MnV$_2$O$_5$ (C2/c) / r²SCAN+U / mean atomic volume 11.6 Å3/atom
CoSiAs2O6 (Ima2) / r²SCAN+U / mean atomic volume 15.7 Å3/atom
PrOsSi$_3$ (I4mm) / PBE / B$_0$ 122 GPa
LiMn$_8$Ge$_3$ (Cmcm) / r2SCAN / ΔH$_f$ -0.12 eV atom⁻¹
NbZn (P4/nmm) / r2SCAN / calculated band gap 0.00 eV
BeNi2O5 (P3m1) / r²SCAN+rVV10 / calculated density 4.70 g/cm3 / E$_{coh}$ per atom 4.91 eV atom⁻¹
Mn6Ru2Cu (I4/mmm), transition: Néel / PBE linear response, mean field / linear-response MFA antiferromagnetic transition temperature T_N 1038 K
HfNi2ZnSb2 (R3m) / r2SCAN / magnetization M 0.00 μB/atom